DFT results

the aqueous-phase reaction of HF2⁻ and NH4⁺ with the silicon cluster model Si(SiH3)3-SiH3 that breaks the Si–Si bond (explicit solvation by 3 extra waters, 1 molar etchant in preassociated form, direct channel, not via an adduct) was studied in ωB97M-V/SMD//B3LYP-D4 (remark: this method missed its lab check), where its Gibbs energy of the reactant complex relative to the separated reactants (25 °C) equals 31.7 kJ/mol, its Gibbs energy of the transition state relative to the separated reactants (Si-F forms, Si-Si breaks and H transfer, 25 °C) equals 135.7 kJ/mol and its Gibbs energy of the product complex relative to the separated reactants (25 °C) equals -32.9 kJ/mol.